Simulation summary

Compound	Symmetry	System	Functional	Computed minimum direct band gap [eV]	lab value
CaAlSiN₃	Cc	geometry optimized with r2SCAN	HISS	5.47	CaAlSiN3 (Cmc21): optical gap 5.3 eV (powder, absorption edge, approximate, diffuse reflection)
RhSb3	Im-3	on the r2SCAN structure	HSE	0.13	-